## orthorhombic Cl3Cs2FH2 in Fmm2
LDA results
calculated direct band gap: 4.750 eV

## Nb2WTiC4 in P3m1
HSE06 results
calculated band-gap energy: 0.00 eV

## Ba2PdH4 in I4/mmm
HSE06 results
calculated direct band gap: 2.325 eV
hole effective mass (harmonic mean over directions): 1.591 m_e
G_VRH: 11.41 GPa
Young's modulus E in the Hill approximation: 30.45 GPa
single-crystal elastic constant C11: 65.64 GPa
single-crystal elastic constant C12: 11.90 GPa

## hexagonal AsCs4Na2P in P-6m2
r2SCAN+SOC results
me*: 0.19 m_e

## Mg2SnGeN4 in I-4
HSE06 results
remark: without LO-TO splitting
highest Γ-point phonon frequency: 732 1/cm

## orthorhombic B2FeV in Amm2, at 10 GPa
PBEsol results
magnetic moment per atom: 0.40 Bohr magnetons per atom

## orthorhombic CuO3Si in Pmma, -3% [010] uniaxial strain
rev-vdW-DF2+U results
remark: not the ground state
magnetic moment per atom: 0.20 Bohr magnetons per atom

## orthorhombic CuIrTi in Cmcm, at 5 GPa
HSE06 results
density of electronic states g(E) within roughly 0.2 eV on either side of the Fermi level: 0.183 states/eV per atom

## coloradoite (HgTe), (001) biaxial strain, ε = -2.4%
SOGGA results
E(ε) − E(0): 4.897 meV per atom
avg. in-plane stress (+ = tension): -0.986 GPa

## eta-N2Ti3, at 20 GPa
HSE06 results
minimum optical phonon frequency ω_min at the Γ point (imaginary modes negative): 177.9 1/cm

## beta-Ti3Au in Pm-3n
r2SCAN results
a: 5.085 Å
crystallographic density Dx: 8.603 g/cm³
average distance from each atom to its closest neighbor: 2.617 Å
observed: a = 5.094 Å (A15)

## La2S2Te in Immm
r2SCAN0 results
calculated direct band gap: 3.967 eV

## KSc2NbO6 in R3
LDA results
remark: doubtful
hole effective mass (harmonic mean over directions): 1.911 m_e

## cubic AuGeSb in P2_13
BEEF-vdW results
average volume per atom: 23.8 Å³ per atom

## rhombohedral MgO3Ti in R32
r2SCAN results
me*: 1.93 m_e

## monoclinic Ag2BaS2Se2Sn in C2, (001) biaxial strain, ε∥ = +2%, ε⊥ = 0
r2SCAN results
E(ε) − E(0): 4.788 meV per atom
avg. in-plane stress (+ = tension): 1.342 GPa

## hexagonal MoSe4V in P-6m2
mBEEF results
magnetic moment per atom: 0.17 Bohr magnetons per atom

## triclinic AlGa3Te6 in P1
PET-OMAD-S (machine-learned potential) results
average volume per atom: 30.7 Å³ per atom

## tetragonal CGe2 in I-4m2
r2SCAN results
crystallographic density Dx: 5.782 g/cm³
average distance from each atom to its closest neighbor: 2.097 Å
a: 3.479 Å
unit cell dimension c: 14.93 Å
average distance from the Ge site to the atoms in its nearest-neighbour shell: 2.146 Å

## Zn3Al in Cmmm
r2SCAN results
average volume per atom: 14.9 Å³ per atom

## orthorhombic H4InNa in Cmcm
PBEsol results
hole effective mass (harmonic mean over directions): 0.872 m_e
G_VRH: 6.57 GPa
Young's modulus E in the Hill approximation: 16.99 GPa
Poisson's ratio (Voigt–Reuss–Hill average): 0.293
isotropic aggregate VP: 2.881 km s⁻¹

## tetragonal Co2NbSi2Ta in P-4m2, (001) biaxial strain, ε = -1.5%
r2SCAN results
strain perpendicular to the (001) plane: 1.106 %

## orthorhombic AlTaW in Fmm2
r2SCAN+SOC results
average volume per atom: 16.4 Å³ per atom

## orthorhombic HfO8Ti2Zr in Cmmm
revTPSS results
calculated band-gap energy: 2.30 eV

## RuCu in I41/amd
HSE12s+SOC results
calculated band-gap energy: 0.00 eV

## orthorhombic AgAuTi4 in Cmmm
HSE06 results
remark: without LO-TO splitting
highest Γ-point phonon frequency: 315 1/cm

## Al2TeSe4 in I4/m, at 0.5 GPa
HSE06 results
calculated direct band gap: 2.622 eV

## tetragonal InSc2Te2Y in P4mm, (001) biaxial strain, ε = -0.8%
r2SCAN results
average volume per atom: 26.3 Å³ per atom

## orthorhombic Bi2OSe2 in Cmc2_1
PBEsol results
bulk elastic modulus: 46 GPa

## Ga2AlPSb2 in P3m1, +2% biaxial strain in the (10-10) plane
SCAN results
density of electronic states g(E) within roughly 0.2 eV on either side of the Fermi level: 0.034 states/eV per atom

## BaInGeH in P3m1
DD-RSH-CAM results
calculated direct band gap: 0.650 eV

## orthorhombic GeYZn2 in Amm2
r2SCAN results
crystallographic density Dx: 6.511 g/cm³
average distance from each atom to its closest neighbor: 2.649 Å
a: 6.537 Å
unit-cell edge length b: 4.321 Å
unit cell dimension c: 10.55 Å
average nearest-neighbor distance at the 5-coordinate Ge site: 2.706 Å